1. rhombohedral Ca₃LaAl₈ [R3m], neutral Al vacancy (V_Al) (site 4 of 4), supercell of 48 atoms: r2SCAN meta-GGA D(E) averaged from about 0.4 eV below to about 0.4 eV above E_F 0.481 states/eV per atom
2. tetragonal LaRuCoB₂ [I4̄m2], neutral La vacancy (V_La), supercell of 25 atoms: BLYP D(E) averaged from about 0.4 eV below to about 0.4 eV above E_F 0.505 states/eV per atom
3. Ca2PtGe3 [P6/mmm], Ba substituting for Ca (next to 8 Ge and 4 Pt), 1 in 8: HSEsol D(E) averaged from about 0.4 eV below to about 0.4 eV above E_F 0.217 states/eV per atom
4. cubic Ta₂CrRu [Fm3̄m], neutral Cr vacancy (V_Cr), supercell of 32 atoms: r2SCAN meta-GGA D(E) averaged from about 0.4 eV below to about 0.4 eV above E_F 0.347 states/eV per atom
5. V6CrGa [Pm-3]: DFT (PBEsol) D(E) averaged from about 0.4 eV below to about 0.4 eV above E_F 1.044 states/eV per atom, G_VRH 84.45 GPa, Young's modulus (Voigt–Reuss–Hill average) 222.3 GPa, elastic tensor component C11 333.7 GPa, elastic tensor component C12 135.0 GPa, elastic tensor component C44 75.76 GPa
6. orthorhombic ordered Sr₁.₇₅Ca₀.₂₅Sb₀.₅As₀.₅ [Immm], short dopant–dopant distance: r2SCAN+SOC D(E) averaged from about 0.4 eV below to about 0.4 eV above E_F 0.457 states/eV per atom
7. tetragonal Zr₂PbO₂ [I4/mmm]: r2SCAN+rVV10 D(E) averaged from about 0.4 eV below to about 0.4 eV above E_F 0.420 states/eV per atom
8. Sn3Ge4Si5 [Pm], C substituting for Ge (next to 2 Ge and 2 Si), 1 in 8: r2SCAN+SOC D(E) averaged from about 0.4 eV below to about 0.4 eV above E_F 0.109 states/eV per atom
9. cubic Po₃Se [Im3̄m]: r2SCAN meta-GGA D(E) averaged from about 0.4 eV below to about 0.4 eV above E_F 0.620 states/eV per atom, Poisson's ratio (Voigt–Reuss–Hill average) 0.426, isotropic aggregate V_P 2.721 km s⁻¹, transverse sound velocity v_t of the polycrystalline aggregate 0.975 km s⁻¹, Debye temperature from elastic wave velocities 102.3 K
10. tetragonal Ta₂Ge [I4/mcm], Sn replacing Ge (Sn_Ge), x_Sn = 25%: DFT (PBEsol) D(E) averaged from about 0.4 eV below to about 0.4 eV above E_F 0.619 states/eV per atom
11. orthorhombic Fe₃Ni₅ [Cmmm]: r2SCAN meta-GGA D(E) averaged from about 0.4 eV below to about 0.4 eV above E_F 0.630 states/eV per atom, spin polarization near the Fermi level -58.17 %, largest atomic spin magnetic moment 3.019 Bohr magnetons
12. cubic Ba₄Pd₃ [I4̄3d]: r2SCAN meta-GGA D(E) averaged from about 0.4 eV below to about 0.4 eV above E_F 0.567 states/eV per atom
13. tetragonal Pd₁₅AuSn₄ [P4/mmm], neutral Pd vacancy (V_Pd) (site 1 of 6), supercell of 40 atoms: r2SCAN meta-GGA D(E) averaged from about 0.4 eV below to about 0.4 eV above E_F 0.519 states/eV per atom
14. r-TiAl₂, Pd replacing Al (Pd_Al) (next to 8 Al and 4 Ti), 1 out of 16: optB86b-vdW D(E) averaged from about 0.4 eV below to about 0.4 eV above E_F 0.491 states/eV per atom
15. tetragonal SrRh₂SiGe [I4mm], Pb replacing Ge (Pb_Ge), 1 out of 5: r2SCAN meta-GGA D(E) averaged from about 0.4 eV below to about 0.4 eV above E_F 0.321 states/eV per atom
16. orthorhombic ordered LaZn₃Si₀.₅Ge₀.₅ [Amm2]: r2SCAN+SOC D(E) averaged from about 0.4 eV below to about 0.4 eV above E_F 0.264 states/eV per atom, excess enthalpy over a mechanical mixture of I4mm LaZn₃Si and I4mm LaZn₃Ge -0.059 meV atom⁻¹
17. orthorhombic Sc₄AgAl₃ [Pmmm], La replacing Sc (La_Sc) (next to 8 Al), 1 out of 16: DFT (PBEsol) D(E) averaged from about 0.4 eV below to about 0.4 eV above E_F 0.704 states/eV per atom
18. cubic Sc₄Si₃ [I4̄3d], C replacing Si (C_Si), 1 out of 12: TM D(E) averaged from about 0.4 eV below to about 0.4 eV above E_F 0.477 states/eV per atom
19. Ag6InSn [P-6m2]: r2SCAN meta-GGA (remark: doubtful) D(E) averaged from about 0.4 eV below to about 0.4 eV above E_F 0.251 states/eV per atom
20. hexagonal Mg₁₄MnBi [P6̄m2], neutral Mn antisite on the Mg site (Mn_Mg) (next to 10 Mg and 2 Mn), supercell of 32 atoms: DFT (PBEsol) D(E) averaged from about 0.4 eV below to about 0.4 eV above E_F 0.510 states/eV per atom, spin polarization near the Fermi level -24.86 %, largest atomic spin magnetic moment 3.800 Bohr magnetons
21. orthorhombic Co₄CN [Fdd2]: LAK D(E) averaged from about 0.4 eV below to about 0.4 eV above E_F 0.896 states/eV per atom
22. tetragonal Mo₇Ag [P4/mmm], neutral Mo vacancy (V_Mo) (site 3 of 3), supercell of 32 atoms: r2SCAN meta-GGA D(E) averaged from about 0.4 eV below to about 0.4 eV above E_F 0.831 states/eV per atom
23. CoAu2CuSn4 [P3m1], neutral Sn vacancy (next to 3 Au and 3 Cu), 32-atom cell: r2SCAN meta-GGA D(E) averaged from about 0.4 eV below to about 0.4 eV above E_F 0.517 states/eV per atom
24. triclinic ordered Ga₀.₇Al₀.₃ [P1̄], neutral O in an interstitial position (Oᵢ), supercell of 30 atoms: HSE06 hybrid DFT (remark: doubtful) D(E) averaged from about 0.4 eV below to about 0.4 eV above E_F 0.297 states/eV per atom
25. rhombohedral RhPd₃Te₆ [R3], neutral H in an interstitial position (Hᵢ), supercell of 30 atoms: TM D(E) averaged from about 0.4 eV below to about 0.4 eV above E_F 0.523 states/eV per atom
26. Cu3SbSe4 [I-42m], Pt substituting for Sb, 1 in 4: HSE06 hybrid DFT D(E) averaged from about 0.4 eV below to about 0.4 eV above E_F 0.148 states/eV per atom
27. Pt2Al [Fm-3m], Cu substituting for Pt, 1 in 16: r2SCAN meta-GGA D(E) averaged from about 0.4 eV below to about 0.4 eV above E_F 0.248 states/eV per atom
28. monoclinic ZnInGeAs₃ [Cm]: optB88-vdW D(E) averaged from about 0.4 eV below to about 0.4 eV above E_F 0.073 states/eV per atom
29. cubic VCo₃ [Pm3̄m], Bi replacing vanadium (Bi_V), 1 out of 8: WC D(E) averaged from about 0.4 eV below to about 0.4 eV above E_F 1.100 states/eV per atom
30. cubic ordered CoAl₀.₅Ga₁.₅ [Pn3̄m]: HSE06 hybrid DFT D(E) averaged from about 0.4 eV below to about 0.4 eV above E_F 0.434 states/eV per atom
31. orthorhombic CaTi₂In₂Ga₂ [Imm2]: DFT (PBEsol) D(E) averaged from about 0.4 eV below to about 0.4 eV above E_F 0.778 states/eV per atom, G_VRH 47.23 GPa, Young's modulus (Voigt–Reuss–Hill average) 118.8 GPa, Γ-point frequency of the computational cell's topmost phonon branch 256.5 1/cm, excess enthalpy over a mechanical mixture of I4/mmm CaTi₂Ga₄ and I4/mmm CaTi₂In₄ 31.92 meV atom⁻¹, Poisson's ratio (Voigt–Reuss–Hill average) 0.258
32. tetragonal Ca₂Pt₄AuSn₃ [P4̄m2], neutral Pt vacancy (V_Pt) (site 1 of 3), supercell of 30 atoms: optB88-vdW D(E) averaged from about 0.4 eV below to about 0.4 eV above E_F 0.464 states/eV per atom